DFT results

## rhombohedral AlGaSr2 (R3m)
rVV10 results
mass per unit volume: 3.222 g/cm³
mean distance to the closest neighbouring atom: 2.985 angstrom
lattice parameter along the a axis: 4.413 angstrom
c-axis lattice parameter: 24.93 angstrom
average of the 6 shortest interatomic distances from the Sr site: 3.438 angstrom